Calculated properties

Formula	Symmetry	System	Theory	Remark	ΔE vs. lowest-energy terrace site [eV]
elemental ruthenium (Ru)	P6₃/mmc	atomic C_ads on the (0001) face, unreconstructed, with the B step (close-packed, with a triangular microfacet), on the vicinal (01-19) surface with terraces 10.5 Å wide on average, between A and B steps in turn, one C per 8.1 Å of step, with C at the step, bonded to 1 Ru of the step's edge, 1 Ru of the terrace and 2 Ru of the step's foot	r2SCAN+rVV10 on rescaled PBEsol geometries	not checked against measurements	0.28